Calculated properties

- the reaction Si3H8* → SiH3SiH2SiH2* + H* on Si-terminated Mo3Si(110) precovered with 3.0 CO per nm², 1.35 nm² cell: optB88-vdW//rev-vdW-DF2 (remark: not checked against measurements; it may split as it lands) reaction energy E_rxn, non-interacting separate adsorbates 0.12 eV
- SiH3SiH2SiH2–H bond-breaking step Si3H8* → SiH3SiH2SiH2* + H* on Si-terminated CoSi2(111) with 3.6 CO nm⁻² preadsorbed, A = 1.12 nm²: r2SCAN+rVV10//rev-vdW-DF2 (remark: not checked against measurements) reaction energy E_rxn, non-interacting separate adsorbates -0.90 eV
- AlN(10-10) facet whose top Al atoms each carry one NH2 and whose top N atoms each carry one H, etch step *NH + HF(g) → F (held as an anion, near the surface but with no covalent bond to it) + *NH-H (HF splitting its H-F bond), in-plane cell area of 0.93 nm²: r2SCAN+rVV10 (remark: not checked against measurements; other bonds change too) reaction energy from separated reactants to product -1.13 eV
- SiF2* dissociation to SiF* + F* at the (111) surface of platinum: rev-vdW-DF2 (remark: not checked against measurements) reaction energy E_rxn, non-interacting separate adsorbates 1.65 eV
- the reaction CH3OH* → CH2OH* + H* on Ru(0001) precovered with 1.3 dmbd per nm², 1.59 nm² cell, dmbd: 2,3-dimethylbutadiene: RPBE//rev-vdW-DF2 (remark: not checked against measurements) reaction energy E_rxn, non-interacting separate adsorbates 0.07 eV
- reaction Al(C2H5)(Cp)* → Al(C2H5)* + (Cp)* on Al-terminated Ni2Al3(10-11): RPBE//rev-vdW-DF2 (remark: this method puts whole depositions too far uphill; an adsorbate's ring lies on the surface, and has nearly left its metal) reaction energy E_rxn, non-interacting separate adsorbates -0.76 eV
- reaction Al(N(CH3)2)(iPr-amd)* → Al(N(CH3)2)* + iPr-amd* on Al/Cu-terminated η2-CuAl(001) (axes b < c < a), iPr-amd: N,N'-diisopropylacetamidinate: optB88-vdW//rev-vdW-DF2 (remark: this method puts whole depositions too far uphill) reaction energy E_rxn, non-interacting separate adsorbates -0.24 eV
- isomerization of the cyclic adsorbate cyclo[CCCHCHCHCH]* to ring-opened CCHCHCHCHC* on Ir(100): RPBE//rev-vdW-DF2 (remark: not checked against measurements) reaction energy E_rxn, non-interacting separate adsorbates 0.51 eV
- silylated alpha-cristobalite SiO2 (101) surface, 2.4 O-SiMe3 and 2.4 OH per square nanometer, etch step (*O)Si(CH3)3 + HF(g) + NH3(g) → *OH + NH3(g) + SiF(CH3)3(g) (HF breaking the last Si-O back bond, with NH3 as the proton's relay), cell area 1.63 nm²: ωB97M-V//r2SCAN+rVV10 (remark: not checked against measurements) ΔE_rxn (separated reactants → separated products) -0.29 eV, reaction energy from the separated reactants to the adsorbed products, before desorption -1.32 eV, energy change on desorption of both gaseous products 1.03 eV
- Cl-terminated Si0.5Ge0.5(100)-(2×1) surface with one Cl per dimer atom, etch step H(g) → H (on the site's own Ge), with the surface's Ge-Si and Ge-Cl parted, and Si-Cl formed (the first reaction of H• near the Ge-Si back bond of (*Si)GeCl3; once the site has reacted with 2 Cl2), starting geometry around one Ge atom: Ge-Cl bonds of 2.17, 2.17 and 2.17 Å, Ge-Si bond of 2.52 Å, in a cell of 1.22 nm²: RPBE//r2SCAN+rVV10 (remark: not checked against measurements; includes the strain of a crowded layer; one random arrangement of the alloy; the path was followed in a higher electronic state) reaction energy from the separated reactants to the product -1.70 eV
- the reaction Ni(CO)* → Ni* + CO* on Al/Ni-terminated NiAl(110) precovered with 4.3 Al(CH3) per nm², 0.94 nm² cell: RPBE//rev-vdW-DF2 (remark: this method puts whole depositions too far uphill) reaction energy E_rxn, non-interacting separate adsorbates 0.60 eV
- the reaction Ti(CH3)Cl3* → Ti(CH2)Cl3* + H* on Si/Ti-terminated Ti5Si3(0001): optB88-vdW//rev-vdW-DF2 (remark: this method puts whole depositions too far uphill; the program warned about an electronic state) reaction energy E_rxn, non-interacting separate adsorbates -1.22 eV
- CHC(O)CHCC* dissociation to CHCCHCC* + O* on the RuAl(110) surface exposing both Al and Ru: rev-vdW-DF2 (remark: not checked against measurements) reaction energy E_rxn, non-interacting separate adsorbates -0.95 eV
- amorphous Si3N4 with F and NH surface densities of 4.3 and 4.3 nm⁻², respectively, etch step (*N)2(*NH)SiF + HF(g) + H2O(g) → (*N)2SiF2···*NH2 + H2O(g) (HF adding across the Si-N back bond (to *NH), with H2O as the proton's relay), initial d(Si–F) = 1.59 Å and d(Si–N) = 1.69, 1.80, 1.84 Å at the reacting Si, cell area 1.16 nm²: r2SCAN+rVV10 (remark: not checked against measurements; its edge-sharing tetrahedra may be unusually reactive; one patch of a glass that a learned potential made; one site of one small amorphous model; other bonds change too; the surface is metastable, as it has a lower form) ΔE (separated reactants → separated products) -2.92 eV
- CH3CH2OH* → CH3CH2O* + H* over Mo(110) carrying 1.1 PhMe/nm², A = 1.75 nm²: RPBE//rev-vdW-DF2 (remark: not checked against measurements) reaction energy E_rxn, non-interacting separate adsorbates -1.33 eV
- Hf(NH)Br4* dissociation to Hf(NH)Br3* + Br* on the HfN(100) surface exposing both Hf and N: rev-vdW-DF2 (remark: this method puts whole depositions too far uphill) reaction energy E_rxn, non-interacting separate adsorbates -0.66 eV
- Y2O3(111) (bixbyite, Ia-3, fluorinated surface, 3.1 F/nm²), ligand transfer F* + Al(CH3)3 → CH3* + AlF(CH3)2, which hands CH3 to a top Y atom (originally bonded to 3 O and 3 F), cell area 1.94 nm²: RPBE//r2SCAN+rVV10 (remark: not checked against measurements) ΔE_rxn (separated reactants → separated products) 1.03 eV, reaction energy from the separated reactants to the adsorbed products, before desorption -0.48 eV, desorption energy of the volatile product 1.51 eV
- reaction Al(CH3)3* → Al(CH3)2* + CH3* on Al-terminated θ-CuAl2(001) precovered with 1.1 iPr-amd per nm², 1.83 nm² cell, iPr-amd: N,N'-diisopropylacetamidinate: RPBE//rev-vdW-DF2 (remark: this method puts whole depositions too far uphill) reaction energy E_rxn, non-interacting separate adsorbates -0.38 eV
- uncovered Co(0001) surface, reaction AlCl3 → AlCl2* + Cl* (dissociative adsorption), surface supercell of 0.84 nm²: RPBE//r2SCAN+rVV10 (remark: not checked against measurements; other bonds change too) reaction energy relative to the separated reactants -0.86 eV
- reaction HI* → H* + I* on Rh(111) precovered with 2.5 Me-amd per nm², 1.57 nm² cell, Me-amd: N,N'-dimethylacetamidinate: rev-vdW-DF2 (remark: not checked against measurements) reaction energy E_rxn, non-interacting separate adsorbates -2.05 eV
- reaction Zr(N(CH3)2)3(Cp)* + H* → Zr(N(CH3)2)3* + CpH* on Al-terminated D023-ZrAl3(110): rev-vdW-DF2 (remark: this method puts whole depositions too far uphill) reaction energy E_rxn, non-interacting separate adsorbates -0.50 eV
- elementary step *SiClCH3 → *SiCH3 + *Cl on tetragonal-phase MoSi2(110) with mixed Mo/Si termination: rev-vdW-DF2 (remark: not checked against measurements) reaction energy E_rxn, non-interacting separate adsorbates -0.30 eV
- amorphous As2Se3, reaction As-As + HCl → As-Cl + H-As of one molecule with one As-As bond, at one 2.53 Å bond picked for a low product, with the attacked As bonded to 2 Se and 1 As, and the leaving As to 1 Se and 2 As at angles of 85° and 95° to the bond: rev-vdW-DF2 on r2SCAN+rVV10 geometries (remark: the same calculation in r2SCAN+rVV10 missed its lab check on reaction energies; a learned potential made the glass) ΔE_r with respect to the isolated gas molecule and the empty glass host (exothermic if < 0) -0.16 eV
- elementary step NiCl2* → NiCl* + Cl* on the Si termination of NiSi2(111) at 6.1 nm⁻² I precoverage, A = 1.15 nm²: optB88-vdW//rev-vdW-DF2 (remark: this method puts whole depositions too far uphill; a bond is so stretched that an adsorbate may be little more than its pieces; an adsorbed state may be short-lived) reaction energy E_rxn, non-interacting separate adsorbates -0.28 eV